Simulation summary

Formula  Space group  Case  Functional  Remark  Energy to form one repeat length of step edge [meV]  Step formation energy β per unit length [meV/Å]
Ir  Fm-3m, #225  surface step with line direction [1-12] on the (110) plane, non-reconstructed (13 11 -1) vicinal slab, 1 ML step height, 13.3 Å terrace width  PBEsol  the same calculation in r2SCAN+rVV10 missed its lab check; not converged with the slab's thickness or the k-mesh  240  51.1
Co  P6_3/mmc, #194  surface step with line direction [0001] on the (10-10) plane, monolayer-high step on the unreconstructed (2-1-10) vicinal surface, 3.7 Å wide terraces with closely spaced top two planes, edge termination second lowest in PBEsol energy, with 5-fold coordinated Co as its least coordinated atom  LDA on rescaled PBEsol geometries  the same calculation in r2SCAN+rVV10 missed its lab check  1167  298.0
W  Im-3m, #229  surface step with line direction [-111] on the (211) plane, non-reconstructed (523) vicinal slab, 1 ML step height, 11.2 Å terrace width  LDA on rescaled PBEsol geometries  the same calculation in r2SCAN+rVV10 missed its lab check; not converged with the slab's thickness or the k-mesh  182  66.7